Q: What does vdW-DF-C09 give for cubic Li2MoSe4 (space group Fd-3m)?
A: The lowest optical phonon at the zone centre (negative if imaginary) is 59.82 cm⁻¹.